Task: estimate the DFT (r2SCAN) result for ZnCu₃Pt₂ (Cmmm, No. 65).
Answer: 400–700 nm absorption cross section per volume of a sphere in water in the small-particle limit 18 μm²/μm³ and 700–1350 nm absorption cross section per volume of a sphere in water in the small-particle limit 4.5 μm²/μm³

Q: What does DFT (r2SCAN) give for La₄P₃O₄ (Amm2, No. 38)?
A: The 400–700 nm absorption cross section per volume of a sphere in water in the small-particle limit is 3.3 μm²/μm³ and the 700–1350 nm absorption cross section per volume of a sphere in water in the small-particle limit is 2.5 μm²/μm³.

Task: estimate the DFT (r2SCAN) result for CuSc₆As₂ (P6̄2m, No. 189).
Answer: 400–700 nm absorption cross section per volume of a sphere in water in the small-particle limit 19 μm²/μm³ and 700–1350 nm absorption cross section per volume of a sphere in water in the small-particle limit 5.9 μm²/μm³

Task: estimate the r2SCAN+rVV10 result for Sc₂BaSb₂ (I4/mmm, No. 139).
Answer: 400–700 nm absorption cross section per volume of a sphere in water in the small-particle limit 13 μm²/μm³ and 700–1350 nm absorption cross section per volume of a sphere in water in the small-particle limit 4.9 μm²/μm³

Q: What does DFT (r2SCAN) give for Y3Zn2Ga9 (Immm)?
A: The 400–700 nm absorption cross section per volume of a sphere in water in the small-particle limit is 11 μm²/μm³ and the 700–1350 nm absorption cross section per volume of a sphere in water in the small-particle limit is 3.6 μm²/μm³.

Task: estimate the DFT (r2SCAN) result for BaCaCu10 (Pmmm).
Answer: 400–700 nm absorption cross section per volume of a sphere in water in the small-particle limit 27 μm²/μm³ and 700–1350 nm absorption cross section per volume of a sphere in water in the small-particle limit 3.9 μm²/μm³

Task: estimate the DFT (r2SCAN) result for Al₉Rh₂Ba (P6/mmm, No. 191).
Answer: 400–700 nm absorption cross section per volume of a sphere in water in the small-particle limit 9.9 μm²/μm³ and 700–1350 nm absorption cross section per volume of a sphere in water in the small-particle limit 2.8 μm²/μm³

Q: What does DFT (r2SCAN) give for PtFeLa₂N (P4/mmm, No. 123)?
A: The 400–700 nm absorption cross section per volume of a sphere in water in the small-particle limit is 18 μm²/μm³ and the 700–1350 nm absorption cross section per volume of a sphere in water in the small-particle limit is 8.3 μm²/μm³.

Task: estimate the DFT (r2SCAN) result for TbPtP (P-6m2).
Answer: 400–700 nm absorption cross section per volume of a sphere in water in the small-particle limit 17 μm²/μm³ and 700–1350 nm absorption cross section per volume of a sphere in water in the small-particle limit 7.9 μm²/μm³

Task: estimate the DFT (r2SCAN) result for Au₄Ag₃Pd₄ (Immm, No. 71).
Answer: 400–700 nm absorption cross section per volume of a sphere in water in the small-particle limit 20 μm²/μm³ and 700–1350 nm absorption cross section per volume of a sphere in water in the small-particle limit 5.8 μm²/μm³

Task: estimate the r2SCAN+rVV10 result for Ba₂SiAsP (Pmmn, No. 59).
Answer: 400–700 nm absorption cross section per volume of a sphere in water in the small-particle limit 17 μm²/μm³ and 700–1350 nm absorption cross section per volume of a sphere in water in the small-particle limit 4.8 μm²/μm³

Q: What does r2SCAN+rVV10 give for AuSb3 (Cmmm)?
A: The 400–700 nm absorption cross section per volume of a sphere in water in the small-particle limit is 5.1 μm²/μm³ and the 700–1350 nm absorption cross section per volume of a sphere in water in the small-particle limit is 1.0 μm²/μm³.